Calculated properties

Formula & Space group & Case & Method & Remark & Substitutional energy [eV] \\
\hline
KBa3Nb4O12 & P4/mmm & C substituting for O (site 3 of 3), 1 in 24 & WC & doubtful: it includes the strain energy of another functional's geometry & 6.46 \\